DFT results

[DFT-PBEsol] SnCu2SiO6 (Pmm2) (remark: not the ground state): mean electron effective mass = 0.40 electron masses